## Ba2Ca2Ag4As3P (space group Cm, #8)
DFT (PBEsol) results
calculated electronic band gap: 0.0 eV

## ZrSn3S7Se (space group R3m, #160), keeping the TiSn3S7Se lattice
HSE12 results
calculated electronic band gap: 1.6 eV

## CaBiO3 (space group R3, #146), 15 GPa
HISS results
calculated electronic band gap: 4.0 eV

## SrYAl4 (space group I-4m2, #119)
HISS results
calculated electronic band gap: 0.0 eV